Calculated properties

| Compound | System | Functional | Remark | Log10 of the permeability in mol/(m s Pa) (that cell's, dilute gas, 200 °C) | Log10 of the permeability in mol/(m s Pa) (that cell's, dilute gas, 400 °C) | Log10 of the permeability in mol/(m s Pa) (that cell's, dilute gas, 900 °C) |
|---|---|---|---|---|---|---|
| non-crystalline ZrSiO4 | one H2O molecule, at one cell's bottleneck, in a ring of 1 Zr, 6 Si and 7 O atoms, centred 1.88 Å from the nearest atom of the undisturbed glass, closest contact H to O 1.92 Å | transition-state theory on r2SCAN+rVV10 | not checked against measurements; a learned potential made the glass; for the intact gas, which may also react with the glass; a lower path may be missing; uncertain by an order of magnitude or more; a real film may be far more permeable | -22.1 | -20.2 | -18.2 |